DFT results

Formula & Space group & Theory & Result \\
\hline
Lu(ClO$_{4}$)$_{3}$·3H$_{2}$O & P-1, triclinic & r2SCAN+rVV10 & Cl 3p orbital occupancy per atom 1.4; chlorine 3p band centre (filled states only, valence band top at zero) -7.30 eV; O 2p orbital occupancy per atom 4.7; oxygen 2p band centre (filled states only, valence band top at zero) -2.96 eV \\
O$_{7}$PuSi$_{2}$Yb & C2, monoclinic & r2SCAN+U & Pu 5f orbital occupancy per atom 5.1; plutonium 5f band centre (filled states only, valence band top at zero) -1.42 eV; Si 3p orbital occupancy per atom 0.9; silicon 3p band centre (filled states only, valence band top at zero) -6.39 eV; O 2p orbital occupancy per atom 5.0; oxygen 2p band centre (filled states only, valence band top at zero) -4.73 eV \\
Ni2MnV3(PO4)6 & P1 & r2SCAN+U & hole effective mass m$_{h}$* at 14° from [001] 7.3 m_e; effective hole mass 18° away from the [10−1] direction 30 m_e \\
La3Co2Sn7 & Cmmm & r2SCAN & magnetic polarization J 0.055 T; spin polarisation at the Fermi level -26 % \\
PdRhTe4 & P2/m & r2SCAN+rVV10 & real part of the dielectric function at 633 nm -6.5; ε$_{2}$ at 633 nm 27 \\
AuTa$_{2}$ & I4/mmm, tetragonal & r2SCAN & optical absorption per unit volume of a small spherical particle in water between 400 and 700 nm 13 μm²/μm³; optical absorption per unit volume of a small spherical particle in water between 700 and 1350 nm 4.4 μm²/μm³ \\
Au$_{4}$Mg$_{3}$Sn & Im-3m, cubic & r2SCAN & ε$_{2}$ at 0.5 eV excluding the intraband (Drude) term 72; ε$_{2}$ at 0.75 eV excluding the intraband (Drude) term 72; ε$_{2}$ at 1 eV excluding the intraband (Drude) term 57; ε$_{2}$ at 1.25 eV excluding the intraband (Drude) term 40; ε$_{2}$ at 1.5 eV excluding the intraband (Drude) term 24; ε$_{2}$ at 2 eV excluding the intraband (Drude) term 12 \\
Ni4CuZn7 & P-1 & r2SCAN & Fermi-level DOS projected onto Ni 3d orbitals (per eV per Ni atom) 0.62; Fermi-level DOS projected onto Cu 3d orbitals (per eV per Cu atom) 0.053; Fermi-level DOS projected onto Zn 3d orbitals (per eV per Zn atom) 0.010 \\